DFT results

DFT-PBEsol gives monoclinic LaLuY2O6 (Pm) an average volume per atom of 13.8 Å^3/atom.
PET-OMat-S (machine-learned potential) gives KSc3VP4 (P-43m) a B0 of 46 GPa.